Simulation summary

r2SCAN predicts that LaY2Co2B2N3 [I4/mmm] (remark: metallic, and in good metals electrons carry most of the heat) has a bulk over shear modulus of 1.89, a longitudinal sound speed of 6.83 km/s, a transverse sound speed of 3.80 km/s, a mean sound speed of 4.23 km/s, a Debye temperature of 540 K and a minimum lattice thermal conductivity of 1.5 W/(m K).

r2SCAN predicts that Ca3Au4In [R-3m] (remark: metallic, and in good metals electrons carry most of the heat) has a bulk over shear modulus of 3.94, a longitudinal sound speed of 2.93 km/s, a transverse sound speed of 1.27 km/s, a mean sound speed of 1.44 km/s, a Debye temperature of 152 K and a minimum lattice thermal conductivity of 0.38 W/(m K).

r²SCAN+rVV10 gives Ba8Pt3Au [R-3m] (remark: metallic, and in good metals electrons carry most of the heat) a bulk over shear modulus of 2.36, a longitudinal sound speed of 2.03 km/s, a transverse sound speed of 1.05 km/s, a mean sound speed of 1.18 km/s, a Debye temperature of 98 K and a minimum lattice thermal conductivity of 0.18 W/(m K).

r2SCAN gives Y2ScRhGa3Sn2 [Amm2] (remark: metallic, and in good metals electrons carry most of the heat) a bulk over shear modulus of 1.69, a longitudinal sound speed of 4.59 km/s, a transverse sound speed of 2.64 km/s, a mean sound speed of 2.93 km/s, a Debye temperature of 316 K and a minimum lattice thermal conductivity of 0.72 W/(m K).

r2SCAN predicts that orthorhombic Cu2GeSe3 has a bulk over shear modulus of 2.35, a longitudinal sound speed of 4.35 km/s, a transverse sound speed of 2.27 km/s, a mean sound speed of 2.54 km/s, a Debye temperature of 271 K and a minimum lattice thermal conductivity of 0.64 W/(m K). Experimentally, Cu2GeSe3 (Imm2) has a longitudinal speed of sound of 4.02 km/s (298 K, ultrasonic), a transverse speed of sound of 2.41 km/s (298 K, ultrasonic) and a Debye temperature of 168 K.

r2SCAN gives LiSrGaN2 [C2/m] a bulk over shear modulus of 1.48, a longitudinal sound speed of 6.07 km/s, a transverse sound speed of 3.62 km/s, a mean sound speed of 4.01 km/s, a Debye temperature of 508 K and a minimum lattice thermal conductivity of 1.3 W/(m K).

r2SCAN predicts that Hf8Pd3In [P4/mmm] (remark: metallic, and in good metals electrons carry most of the heat) has a bulk over shear modulus of 2.56, a longitudinal sound speed of 3.94 km/s, a transverse sound speed of 2.00 km/s, a mean sound speed of 2.24 km/s, a Debye temperature of 246 K and a minimum lattice thermal conductivity of 0.60 W/(m K).

r²SCAN+rVV10 gives ordered YTe0.8Se0.2 [I4/mmm] (remark: metallic, and in good metals electrons carry most of the heat) a bulk over shear modulus of 2.29, a longitudinal sound speed of 4.14 km/s, a transverse sound speed of 2.17 km/s, a mean sound speed of 2.43 km/s, a Debye temperature of 239 K and a minimum lattice thermal conductivity of 0.51 W/(m K).

r2SCAN gives Pd3Ga [I4/mcm] (remark: metallic, and in good metals electrons carry most of the heat) a bulk over shear modulus of 3.98, a longitudinal sound speed of 4.54 km/s, a transverse sound speed of 1.97 km/s, a mean sound speed of 2.23 km/s, a Debye temperature of 270 K and a minimum lattice thermal conductivity of 0.78 W/(m K).

r2SCAN gives BaAu6Sb2 [P4/mmm] (remark: metallic, and in good metals electrons carry most of the heat) a bulk over shear modulus of 8.34, a longitudinal sound speed of 2.50 km/s, a transverse sound speed of 0.80 km/s, a mean sound speed of 0.92 km/s, a Debye temperature of 95 K and a minimum lattice thermal conductivity of 0.28 W/(m K).

r2SCAN gives LiMg4Ru2H13 [P63/mmc] a bulk over shear modulus of 1.44, a longitudinal sound speed of 6.46 km/s, a transverse sound speed of 3.88 km/s, a mean sound speed of 4.29 km/s, a Debye temperature of 623 K and a minimum lattice thermal conductivity of 1.9 W/(m K).

r2SCAN predicts that Sc3Ga4Al2 [C2/m] (remark: metallic, and in good metals electrons carry most of the heat) has a bulk over shear modulus of 1.36, a longitudinal sound speed of 6.04 km/s, a transverse sound speed of 3.68 km/s, a mean sound speed of 4.06 km/s, a Debye temperature of 464 K and a minimum lattice thermal conductivity of 1.1 W/(m K).

r2SCAN predicts that Sr3Pd4Al7 [C2/m] (remark: metallic, and in good metals electrons carry most of the heat) has a bulk over shear modulus of 1.58, a longitudinal sound speed of 4.81 km/s, a transverse sound speed of 2.82 km/s, a mean sound speed of 3.12 km/s, a Debye temperature of 336 K and a minimum lattice thermal conductivity of 0.76 W/(m K).

r2SCAN predicts that Sc2TaFe [Imm2] (remark: metallic, and in good metals electrons carry most of the heat) has a bulk over shear modulus of 1.57, a longitudinal sound speed of 4.78 km/s, a transverse sound speed of 2.80 km/s, a mean sound speed of 3.11 km/s, a Debye temperature of 350 K and a minimum lattice thermal conductivity of 0.83 W/(m K).

r2SCAN gives Zr5Mn [Cmmm] (remark: metallic, and in good metals electrons carry most of the heat) a bulk over shear modulus of 2.28, a longitudinal sound speed of 5.00 km/s, a transverse sound speed of 2.63 km/s, a mean sound speed of 2.94 km/s, a Debye temperature of 317 K and a minimum lattice thermal conductivity of 0.75 W/(m K).

r2SCAN gives CuMgP2O7 [C2] a bulk over shear modulus of 2.09, a longitudinal sound speed of 7.36 km/s, a transverse sound speed of 3.98 km/s, a mean sound speed of 4.44 km/s, a Debye temperature of 600 K and a minimum lattice thermal conductivity of 1.8 W/(m K).